Computed values

Within r²SCAN+U shifted to the HSE06 gap, U2NiO6 (P321, #150) is found to have a n_⊥c (λ = 589 nm) of 2.23 and a refractive index for 589 nm light polarised parallel to the c-axis of 2.24.
UK2RbTe4 (P2/m, #10) was studied in r²SCAN+rVV10 shifted to the HSE06 gap, where its n(589 nm) at 31° from the a axis equals 2.29, its n at 589 nm along the indicatrix axis 13° from the crystallographic c axis equals 2.72 and its refractive index along the b axis at 589 nm equals 2.46.
Ba2Ge5N8 (Pmn21, #31) was studied in r²SCAN shifted to the HSE06 gap, where its refractive index for 589 nm light polarised parallel to the a-axis equals 2.23, its refractive index along the b axis at 589 nm equals 2.28 and its refractive index for 589 nm light polarised parallel to the c-axis equals 2.24.
beryllium telluride (R-3m, #166) was studied in r²SCAN+rVV10 shifted to the HSE06 gap, where its n_⊥c (λ = 589 nm) equals 2.64 and its refractive index for 589 nm light polarised parallel to the c-axis equals 2.57. Measurements on BeTe (F-43m) find a refractive index of 2.65 (at 589 nm).